We ran GGA-PBEsol on tetragonal Sr$_2$MnAsO$_6$ (space group I4/m, #87) and found that its largest local spin magnetic moment μ$_{spin}$ is 3.231 μ_B.
When the monoclinic GdP$_5$ (001) surface (space group P2$_1$/m, #11) (5.2 Å thick) is calculated with GGA-PBEsol, the largest local spin magnetic moment μ$_{spin}$ is 6.830 μ_B.